We ran PBEsol+DMFT on TaMn$_4$Pt (F$\bar{4}$3m) and found that its largest lasting moment of a d shell in the paramagnet is 0.662 μB, its largest instantaneous moment of a d shell is 2.123 μB and its mass enhancement of the quasiparticles is 1.808. When rutile niobium dioxide (at 2.5 GPa) is calculated with PBEsol+DMFT, the largest lasting moment of a d shell in the paramagnet is 0.156 μB, the largest instantaneous moment of a d shell is 1.438 μB and the mass enhancement of the quasiparticles is 1.172. We ran PBEsol+DMFT on ZrRu$_2$Sb (P4/mmm) and found that its largest lasting moment of a d shell in the paramagnet is 0.031 μB, its largest instantaneous moment of a d shell is 1.455 μB and its mass enhancement of the quasiparticles is 1.119. We ran PBEsol+DMFT on VTe$_2$ (vanadium ditelluride) (P$\bar{6}$m2) (+1% (0001) biaxial strain) and found that its largest lasting moment of a d shell in the paramagnet is 0.824 μB, its largest instantaneous moment of a d shell is 2.017 μB and its mass enhancement of the quasiparticles is 1.843. We ran PBEsol+DMFT on La$_2$NiSn (R3m) and found that its largest lasting moment of a d shell in the paramagnet is 0.064 μB, its largest instantaneous moment of a d shell is 1.021 μB and its mass enhancement of the quasiparticles is 1.139. When Li$_3$NbS$_3$Te (R3m) (-1% (0001) biaxial strain) is calculated with PBEsol+DMFT, the largest lasting moment of a d shell in the paramagnet is 0.000 μB and the largest instantaneous moment of a d shell is 1.668 μB. We ran PBEsol+DMFT on Co2HfSi2 (I4/mmm) and found that its largest lasting moment of a d shell in the paramagnet is 0.127 μB, its largest instantaneous moment of a d shell is 1.348 μB and its mass enhancement of the quasiparticles is 1.233. When L10 NiPd is calculated with PBEsol+DMFT, the largest lasting moment of a d shell in the paramagnet is 0.656 μB, the largest instantaneous moment of a d shell is 1.057 μB and the mass enhancement of the quasiparticles is 2.660. We ran PBEsol+DMFT on Nb$_3$AsP$_2$ (Fdd2) and found that its largest lasting moment of a d shell in the paramagnet is 0.000 μB and its largest instantaneous moment of a d shell is 1.722 μB. We ran PBEsol+DMFT on CrRu$_2$ (Cmmm) (in the CrAu$_2$ lattice) and found that its largest lasting moment of a d shell in the paramagnet is 4.372 μB and its largest instantaneous moment of a d shell is 4.460 μB. When TaMnIrNi (Pmmm) is calculated with PBEsol+DMFT, the largest lasting moment of a d shell in the paramagnet is 2.292 μB and the largest instantaneous moment of a d shell is 2.841 μB. When Fe$_3$NiCo$_2$ (Cmmm) (in the Fe$_3$PtCo$_2$ lattice) is calculated with PBEsol+DMFT, the largest lasting moment of a d shell in the paramagnet is 2.123 μB and the largest instantaneous moment of a d shell is 2.542 μB. We ran PBEsol+DMFT on SrRuZnH6 (R3m) and found that its largest lasting moment of a d shell in the paramagnet is 0.051 μB and its largest instantaneous moment of a d shell is 1.229 μB. When L10 PtPd (in the MnPd lattice) is calculated with PBEsol+DMFT, the largest lasting moment of a d shell in the paramagnet is 0.063 μB, the largest instantaneous moment of a d shell is 0.798 μB and the mass enhancement of the quasiparticles is 1.045. We ran PBEsol+DMFT on D03 Mn3Ga (Fm-3m) (remark: not the ground state) and found that its largest lasting moment of a d shell in the paramagnet is 3.021 μB and its largest instantaneous moment of a d shell is 3.328 μB. We ran PBEsol+DMFT on Hf$_3$MoSe$_5$Te$_3$ (P3m1) and found that its largest lasting moment of a d shell in the paramagnet is 0.564 μB, its largest instantaneous moment of a d shell is 1.992 μB and its mass enhancement of the quasiparticles is 1.216.